Computed values

When L11-ordered AuCu is calculated with RPA@r2SCAN, the energy relative to the I41/amd structure is 67.86 meV/atom.
When scheelite-type YVO4 (space group I41/a) is calculated with rSCAN (remark: doubtful: it includes the strain energy of another functional's geometry), the energy relative to the I41/amd structure is 20.34 meV/atom.